Simulation summary

the reaction cyclo[C(CHC)CHCHCHCH]* → CHCHCHC(CH)CHC* on Rh(111)
functional: harmonic transition-state theory on r2SCAN+rVV10//rev-vdW-DF2
remark: the same calculation in rev-vdW-DF2 missed its lab check on barriers; the slab's lower magnetic state isn't used
log10 of the forward rate constant in s⁻¹ (200 °C): 0.7
log10 of the forward rate constant in s⁻¹ (300 °C): 2.8
log10 of the forward rate constant in s⁻¹ (400 °C): 4.3
log10 of the backward rate constant in s⁻¹ (300 °C): 7.0

elementary step cyclo[CH2CH2CH2CH2CH]* → cyclo[CH2CH2CH2CHCH]* + H* on the Ru(10-11) surface
functional: harmonic transition-state theory on r2SCAN+rVV10//rev-vdW-DF2
remark: the same calculation in rev-vdW-DF2 missed its lab check on barriers
log10 of the forward rate constant in s⁻¹ (200 °C): 12.5
log10 of the forward rate constant in s⁻¹ (300 °C): 12.7
log10 of the forward rate constant in s⁻¹ (400 °C): 12.8
log10 of the backward rate constant in s⁻¹ (300 °C, per site at unit coverages): 6.0

the reaction Mo(acac)* → Mo(CH3C(O)CC(CH3)O)* + H* on Mo(110), acac: acetylacetonate
functional: harmonic transition-state theory on RPBE//rev-vdW-DF2
log10 of the forward rate constant in s⁻¹ (200 °C): 8.5
log10 of the forward rate constant in s⁻¹ (300 °C): 9.4
log10 of the forward rate constant in s⁻¹ (400 °C): 10.0
log10 of the backward rate constant in s⁻¹ (300 °C, per site at unit coverages): 4.5

reaction Al(dmap)* → Al* + dmap* on Al/Ni-terminated NiAl(110), dmap: 1-dimethylamino-2-propoxide
functional: harmonic transition-state theory on RPBE//rev-vdW-DF2
remark: DFT didn't follow the whole path
log10 of the forward rate constant in s⁻¹ (200 °C): -13.0
log10 of the forward rate constant in s⁻¹ (300 °C): -8.6
log10 of the forward rate constant in s⁻¹ (400 °C): -5.4
log10 of the backward rate constant in s⁻¹ (300 °C, per site at unit coverages): 8.0

CH3C(O)CHCHCHCH* dissociation to CH2C(O)CHCHCHCH* + H* at the (211) surface of iridium
functional: harmonic transition-state theory on optB88-vdW//rev-vdW-DF2
remark: the same calculation in rev-vdW-DF2 missed its lab check on barriers
log10 of the forward rate constant in s⁻¹ (200 °C): 7.8
log10 of the forward rate constant in s⁻¹ (300 °C): 8.6
log10 of the forward rate constant in s⁻¹ (400 °C): 9.2
log10 of the backward rate constant in s⁻¹ (300 °C, per site at unit coverages): 2.8

the reaction RuCl(CO)3* → Ru(CO)3* + Cl* on Ru/Si-terminated CsCl-type RuSi(110)
functional: harmonic transition-state theory on rev-vdW-DF2
remark: this method missed its lab check on barriers
log10 of the forward rate constant in s⁻¹ (200 °C): 7.2
log10 of the forward rate constant in s⁻¹ (300 °C): 8.3
log10 of the forward rate constant in s⁻¹ (400 °C): 9.1
log10 of the backward rate constant in s⁻¹ (300 °C, per site at unit coverages): 7.9

reaction Mo(N(CH3)2)4* + H* → Mo(N(CH3)2)3* + HN(CH3)2* on Si-terminated tetragonal MoSi2(112)
functional: harmonic transition-state theory on r2SCAN+rVV10//rev-vdW-DF2
remark: the same calculation in rev-vdW-DF2 missed its lab check on barriers; the path may rise further; only an estimate, as no saddle converged
log10 of the forward rate constant in s⁻¹ (200 °C, per site at unit coverages): 2.4
log10 of the forward rate constant in s⁻¹ (300 °C, per site at unit coverages): 3.8
log10 of the forward rate constant in s⁻¹ (400 °C, per site at unit coverages): 4.8
log10 of the backward rate constant in s⁻¹ (300 °C, per site at unit coverages): -24.9

Br–Si bond cleavage in adsorbed SiBr, leaving Br* and Si*, on tetragonal WSi2(112) with Si termination
functional: harmonic transition-state theory on RPBE//rev-vdW-DF2
log10 of the forward rate constant in s⁻¹ (200 °C): 9.9
log10 of the forward rate constant in s⁻¹ (300 °C): 10.4
log10 of the forward rate constant in s⁻¹ (400 °C): 10.7
log10 of the backward rate constant in s⁻¹ (300 °C, per site at unit coverages): 4.7

the reaction CHCHCCHCHC* → CCHCHCCHC* + H* on Co(0001)
functional: harmonic transition-state theory on RPBE//rev-vdW-DF2
log10 of the forward rate constant in s⁻¹ (200 °C): 7.8
log10 of the forward rate constant in s⁻¹ (300 °C): 8.8
log10 of the forward rate constant in s⁻¹ (400 °C): 9.5
log10 of the backward rate constant in s⁻¹ (300 °C, per site at unit coverages): 8.8

reaction Sc(N(CH3)2)3* → Sc(N(CH3)2)2* + N(CH3)2* on Al/Sc-terminated Al3Sc(111)
functional: harmonic transition-state theory on optB88-vdW//rev-vdW-DF2
remark: the same calculation in rev-vdW-DF2 missed its lab check on barriers
log10 of the forward rate constant in s⁻¹ (200 °C): 5.2
log10 of the forward rate constant in s⁻¹ (300 °C): 6.6
log10 of the forward rate constant in s⁻¹ (400 °C): 7.7
log10 of the backward rate constant in s⁻¹ (300 °C, per site at unit coverages): 8.9
log10 of the reaction probability per collision from the gas (300 °C): 0.0

elementary step Ti(NH)F3* → TiF3* + NH* on TiN(100) with mixed N/Ti termination
functional: harmonic transition-state theory on r2SCAN+rVV10//rev-vdW-DF2
remark: the same calculation in rev-vdW-DF2 missed its lab check on barriers
log10 of the forward rate constant in s⁻¹ (200 °C): -16.4
log10 of the forward rate constant in s⁻¹ (300 °C): -11.1
log10 of the forward rate constant in s⁻¹ (400 °C): -7.4
log10 of the backward rate constant in s⁻¹ (300 °C, per site at unit coverages): 7.4

the reaction SiH4* + Cl* → SiH3* + HCl* on Ni/Si-terminated NiSi(111)
functional: harmonic transition-state theory on r2SCAN+rVV10//rev-vdW-DF2
remark: the same calculation in rev-vdW-DF2 missed its lab check on barriers; DFT didn't follow the whole path
log10 of the forward rate constant in s⁻¹ (200 °C, per site at unit coverages): -2.0
log10 of the forward rate constant in s⁻¹ (300 °C, per site at unit coverages): 0.3
log10 of the forward rate constant in s⁻¹ (400 °C, per site at unit coverages): 1.8
log10 of the backward rate constant in s⁻¹ (300 °C, per site at unit coverages): 6.5

the reaction Si2H6* + Cl* → SiH3SiH2* + HCl* on Si-terminated Mo3Si(110)
functional: harmonic transition-state theory on optB88-vdW//rev-vdW-DF2
remark: the same calculation in rev-vdW-DF2 missed its lab check on barriers; an adsorbate has partly split
log10 of the forward rate constant in s⁻¹ (200 °C, per site at unit coverages): 7.2
log10 of the forward rate constant in s⁻¹ (300 °C, per site at unit coverages): 8.2
log10 of the forward rate constant in s⁻¹ (400 °C, per site at unit coverages): 8.8
log10 of the backward rate constant in s⁻¹ (300 °C, per site at unit coverages): 12.0

the reaction NH2* + NH* → NH3* + N* on Mo/N-terminated β-Mo2N(001)
functional: harmonic transition-state theory on RPBE//rev-vdW-DF2
log10 of the forward rate constant in s⁻¹ (200 °C, per site at unit coverages): 4.3
log10 of the forward rate constant in s⁻¹ (300 °C, per site at unit coverages): 5.8
log10 of the forward rate constant in s⁻¹ (400 °C, per site at unit coverages): 6.9

formation of Hhfac* and OH* from hfac* and H2O* on Cu(111), Hhfac: hexafluoroacetylacetone (enol), hfac: hexafluoroacetylacetonate
functional: harmonic transition-state theory on optB88-vdW//rev-vdW-DF2
remark: the same calculation in rev-vdW-DF2 missed its lab check on barriers; a lower minimum lies just before the saddle
log10 of the forward rate constant in s⁻¹ (200 °C, per site at unit coverages): 6.9
log10 of the forward rate constant in s⁻¹ (300 °C, per site at unit coverages): 7.5
log10 of the forward rate constant in s⁻¹ (400 °C, per site at unit coverages): 7.9

dissociation of adsorbed Al(CH3CH(CH2)CH3)(Cp) into adsorbed Al(CH3CH(CH2)CH3) and adsorbed Cp on the Al/Ir-terminated IrAl(110) surface
functional: harmonic transition-state theory on RPBE//rev-vdW-DF2
remark: the saddle is mainly another motion than the bond's breaking
log10 of the forward rate constant in s⁻¹ (200 °C): 5.7
log10 of the forward rate constant in s⁻¹ (300 °C): 7.1
log10 of the forward rate constant in s⁻¹ (400 °C): 8.1
log10 of the backward rate constant in s⁻¹ (300 °C, per site at unit coverages): 5.2

the reaction CH3NH2* → CH3NH* + H* on Ni(111)
functional: harmonic transition-state theory on optB88-vdW//rev-vdW-DF2
remark: the same calculation in rev-vdW-DF2 missed its lab check on barriers
log10 of the forward rate constant in s⁻¹ (200 °C): 1.0
log10 of the forward rate constant in s⁻¹ (300 °C): 3.1
log10 of the forward rate constant in s⁻¹ (400 °C): 4.6
log10 of the backward rate constant in s⁻¹ (300 °C, per site at unit coverages): 3.1
log10 of the reaction probability per collision from the gas (300 °C): -3.8

fragmentation (CH3)2NNH2(a) → N(CH3)2(a) + NH2(a) on (10-11)-oriented ε-TaN with nitrogen termination
functional: harmonic transition-state theory on rev-vdW-DF2
remark: this method missed its lab check on barriers
log10 of the forward rate constant in s⁻¹ (200 °C): 10.6
log10 of the forward rate constant in s⁻¹ (300 °C): 11.2
log10 of the forward rate constant in s⁻¹ (400 °C): 11.5
log10 of the backward rate constant in s⁻¹ (300 °C, per site at unit coverages): -18.6
log10 of the reaction probability per collision from the gas (300 °C): 0.0

the reaction SiH2Cl2* → SiHCl2* + H* on Co/Si-terminated CoSi(100) precovered with 8.5 Cl per nm², 1.17 nm² cell
functional: harmonic transition-state theory on rev-vdW-DF2
remark: this method missed its lab check on clean surfaces' barriers; the surface itself rearranges; it may split as it lands; getting through the layer probably has a higher barrier
log10 of the forward rate constant in s⁻¹ (200 °C): 0.3
log10 of the forward rate constant in s⁻¹ (300 °C): 2.2
log10 of the forward rate constant in s⁻¹ (400 °C): 3.6

surface reaction AlBrCl3* → AlCl3* + Br* on the Al-terminated γ-TiAl(110) surface
functional: harmonic transition-state theory on optB88-vdW//rev-vdW-DF2
remark: the same calculation in rev-vdW-DF2 missed its lab check on barriers
log10 of the forward rate constant in s⁻¹ (200 °C): 4.2
log10 of the forward rate constant in s⁻¹ (300 °C): 5.7
log10 of the forward rate constant in s⁻¹ (400 °C): 6.7
log10 of the backward rate constant in s⁻¹ (300 °C, per site at unit coverages): 2.1